the BaAuAgGe2(100) surface (I-4m2, #119) (6.9 Å thick film) was studied in DFT-PBEsol, where its surface formation energy equals 0.86 J/m2.
Within DFT (r2SCAN), a neutral Hf vacancy in NaAu3HfTe4 (P-43m, #215) (supercell size: 36 atoms) is found to have an average outward displacement of the defect's nearest neighbors of -0.168 Å and a maximum change in position of a host atom of 0.168 Å.
Within DFT (r2SCAN), Ta2Sn2S7Se (P3m1, #156) is found to have a density of electronic states g(E) within roughly 0.4 eV on either side of the Fermi level of 0.289 states/eV per atom.
Within DFT-PBEsol, LaAg2Zn2 (I4/mmm, #139) is found to have an incompressibility of 79 GPa.
As measured, Ni (Fm-3m) has a mean surface energy of 1.9 J/m². the hexagonal close-packed Ni(11-20) surface (4.9 Å thick film) was studied in DFT-PBEsol, where its surface formation energy equals 2.72 J/m2.
A Zn dopant on a Fe site (site 2 of 3) in Fe6Co3PtNi2 (P4/mmm, #123) (dopant: Zn, 8.33%) was studied in TM, where its density of electronic states g(E) within roughly 0.4 eV on either side of the Fermi level equals 0.813 states/eV per atom, its spin polarization ratio near the Fermi energy equals -60.68 %, its net spin magnetisation per cell equals 43.59 μB and its highest spin magnetic moment among all atomic sites equals 2.828 μB.
Within r2SCAN+SOC, the Cs2BiF6(110) surface (Fm-3m, #225) (9.9 Å thick film) (remark: doubtful: it includes the strain energy of another functional's geometry) is found to have a surface formation energy of 0.08 J/m2.
A Zn dopant on a Fe site in cubic perovskite SrFeO3 (1 in every 8 substituted) was studied in DFT (LDA), where its density of electronic states g(E) within roughly 0.4 eV on either side of the Fermi level equals 0.264 states/eV per atom, its spin polarization ratio near the Fermi energy equals -28.89 %, its net spin magnetisation per cell equals 22.67 μB and its highest spin magnetic moment among all atomic sites equals 2.575 μB.